Calculated properties

HSE gives a (010)-oriented Sc2PtPdGa4 surface (space group Amm2, No. 38) (8.4 Å film) a density of states within about 0.2 eV of the Fermi level of 0.337 states/eV per atom.

GGA-PBEsol predicts that a (100) surface slab of FeNi4 (about 7 Å thick ({211} on the underlying cubic axes), with Co for the outermost Ni) has a density of states within about 0.2 eV of the Fermi level of 1.383 states/eV per atom, a spin polarisation near the Fermi level of -75.21 % and a largest spin moment on one atom of 2.681 μB.

r²SCAN+rVV10 gives a (001)-oriented vanadium tetraphosphide surface (space group C2/m, No. 12) (19.5 Å film) a density of states within about 0.2 eV of the Fermi level of 0.343 states/eV per atom.

HSE gives ordered W0.5Mo0.5Ge2 (space group P4/mmm, No. 123) a density of states within about 0.2 eV of the Fermi level of 0.095 states/eV per atom.

r²SCAN gives a (100)-oriented Ir3Zn surface (space group I4/mmm, No. 139) (9.6 Å film) a density of states within about 0.2 eV of the Fermi level of 0.921 states/eV per atom.

HSE predicts that a (010)-oriented ScPd6Ga2 surface (space group C2/m, No. 12) (9.0 Å film) has a density of states within about 0.2 eV of the Fermi level of 0.391 states/eV per atom.

vdW-DF3-opt2 predicts that the (11-20) surface of Ca2LaAg2Ge2 (space group R-3m) (11.4 Å film) has a density of states within about 0.2 eV of the Fermi level of 0.494 states/eV per atom.

HSE predicts that a (100)-oriented MgGa2Al2 surface (space group I4/mmm, No. 139) (8.2 Å film) (remark: doubtful) has a density of states within about 0.2 eV of the Fermi level of 0.301 states/eV per atom.

r²SCAN predicts that Pd5Te (space group Cmmm, No. 65) has a density of states within about 0.2 eV of the Fermi level of 0.651 states/eV per atom.

GGA-PBEsol predicts that a (001)-oriented MgScNi surface (space group Cmcm, No. 63) (9.4 Å film) has a density of states within about 0.2 eV of the Fermi level of 0.861 states/eV per atom.

GGA-PBEsol predicts that TiWCr2N2 (space group P4mm) has a density of states within about 0.2 eV of the Fermi level of 0.421 states/eV per atom, a shear modulus (Hill average) of 183.0 GPa, a Young's modulus (Hill average) of 460.5 GPa, an elastic constant C11 of 574.3 GPa, an elastic constant C12 of 269.6 GPa and an elastic constant C13 of 151.9 GPa.

r²SCAN+SOC gives the (101) surface of RhPt2Zn3 (space group P4/mmm) (11.4 Å film) a density of states within about 0.2 eV of the Fermi level of 0.349 states/eV per atom.